{"compound": "cubic perovskite BaMoO3", "space_group": "Pm-3m", "system": "Se substituting for Mo, 1 in 8", "method": "r2SCAN", "remark": "doubtful: the cell's symmetry or starting geometry may have kept it from a lower structure", "average distance from the impurity site to the 6 nearest atoms [Å]": 2.023}
{"compound": "Na₄HF₃", "space_group": "Pm-3m", "system": "substitutional calcium impurity at the sodium site (next to 4 F and 2 H), 1/16 substitution", "method": "r2SCAN", "remark": "doubtful", "average distance from the impurity site to the 6 nearest atoms [Å]": 2.273}
{"compound": "H₃GaNF₃", "space_group": "C2", "system": "substitutional aluminum impurity at the gallium site, 1/6 substitution", "method": "r2SCAN", "average distance from the impurity site to the 6 nearest atoms [Å]": 1.854}
{"compound": "barium chromium tin fluoride BaCrSn₂F₈", "space_group": "P-1", "system": "substitutional copper impurity at the tin site, 1/6 substitution", "method": "r2SCAN+rVV10", "average distance from the impurity site to the 6 nearest atoms [Å]": 2.373, "relative change in volume per atom [%]": -0.499}
{"compound": "SnGe₅SeTe₅", "space_group": "P1", "system": "substitutional copper impurity at the tin site, 1/4 substitution", "method": "PBEsol", "remark": "doubtful: the cells may differ in a second way, such as a distortion that only some of them made, so their differences needn't come from the stated change", "average distance from the impurity site to the 6 nearest atoms [Å]": 2.888}
{"compound": "CaTi2O4", "space_group": "Cmcm", "system": "P substituting for Ti, 25% P", "method": "r2SCAN", "average distance from the impurity site to the 6 nearest atoms [Å]": 2.497, "relative change in volume per atom [%]": 10.29}
{"compound": "TaWMo2Se8", "space_group": "Imm2", "system": "Ga substituting for Mo, 1 in 4", "method": "r2SCAN+D3(BJ)", "remark": "doubtful: the cells may differ in a second way, such as a distortion that only some of them made, so their differences needn't come from the stated change", "average distance from the impurity site to the 6 nearest atoms [Å]": 2.599}
{"compound": "Ag₃PSe₄", "space_group": "Pmn2₁", "system": "substitutional tin impurity at the silver site (site 1 of 2), with 16.7% tin", "method": "r2SCAN", "average distance from the impurity site to the 6 nearest atoms [Å]": 3.061, "relative change in volume per atom [%]": 2.546}